{"formula": "IrCsAs2Se6", "sg": "C2/m", "xc": "rev-vdW-DF2", "formation energy [eV/atom]": -0.20}
{"formula": "ZnBe4O5", "sg": "I-4", "xc": "r2SCAN meta-GGA", "formation energy [eV/atom]": -2.65}
{"formula": "In4AlSbAs4", "sg": "I-4", "xc": "HSE06 hybrid DFT", "formation energy [eV/atom]": -0.36}
{"formula": "Zr3Y6N8F2", "sg": "R-3m", "xc": "r²SCAN+rVV10", "formation energy [eV/atom]": -2.33}
{"formula": "Au3Pt13Zr4", "sg": "P-3m1", "xc": "DFT (PBEsol)", "formation energy [eV/atom]": -0.82}
{"formula": "GaZnCuSrS4", "sg": "Cc", "xc": "r2SCAN meta-GGA", "formation energy [eV/atom]": -1.17}
{"formula": "Hf12Re5Os4Ag5", "sg": "Cmmm", "xc": "r2SCAN meta-GGA", "formation energy [eV/atom]": -0.42}
{"formula": "Zr2N2Te", "sg": "P-3m1", "xc": "r2SCAN meta-GGA", "formation energy [eV/atom]": -1.65}
{"formula": "SrO2", "sg": "P2/c", "xc": "r²SCAN+U+rVV10", "formation energy [eV/atom]": -2.20, "measured": "SrO2 (I4/mmm): formation enthalpy -153.6 kcal/mol (298 K)"}
{"formula": "Sc2ZrO4", "sg": "Cmcm", "xc": "r2SCAN meta-GGA", "formation energy [eV/atom]": -3.40}
{"formula": "CaSe", "sg": "P63/mmc", "xc": "r2SCAN meta-GGA", "formation energy [eV/atom]": -2.29, "measured": "CaSe (B1, Fm-3m): formation enthalpy -368.2 kJ/mol (298.15 K)"}
{"formula": "In2Se3", "sg": "P31m", "xc": "r²SCAN+rVV10", "formation energy [eV/atom]": -0.63, "measured": "In2Se3 (phase not stated): formation enthalpy -82 kcal/mol (298 K)"}